Task: estimate the rSCAN result for Ag3Pt (Pm-3m, cubic) (-1% uniaxial strain along [001]).
Answer: DOS near E_F (about ±0.2 eV) 0.293 states/eV per atom, average Fermi velocity 9.764 10⁵ m/s, strain energy per atom 0.439 meV/atom and uniaxial stress (tension positive) -0.714 GPa

Q: What does hybrid DFT (HSE06) give for YRhCoP2 (I-4m2) (remark: not the ground state)?
A: The E_f is -1.2 eV/atom.

Task: estimate the DFT (PBEsol) result for BaHfP2O8 (P-3m1).
Answer: E_f -3.0 eV/atom

Task: estimate the r2SCAN+rVV10 result for SnCdS2 (P6_3mc, hexagonal) (remark: without LO-TO splitting).
Answer: highest-frequency Γ mode without LO–TO splitting 328 cm⁻¹

Task: estimate the hybrid DFT (HSE06) result for Zn4HfY3 (P4/mmm, tetragonal).
Answer: theoretical VBM–CBM gap 0.0 eV

Task: estimate the hybrid DFT (HSE06) result for AlMnV (I4mm, tetragonal) (remark: without LO-TO splitting).
Answer: highest-frequency Γ mode without LO–TO splitting 438 cm⁻¹

Q: What does r2SCAN+D3(BJ)-ATM give for CdZnH2O2F2 (Pm, monoclinic)?
A: The E_f is -1.7 eV/atom.

Q: What does PET-MAD-S 1.6 (machine-learned potential) give for Y2In3Ga3N8 (P3m1)?
A: The C44 is 31.00 GPa, the ν_VRH is 0.346, the polycrystalline longitudinal sound velocity is 5.856 km/s, the polycrystalline shear wave velocity is 2.840 km/s and the θ_D^el is 388.4 K.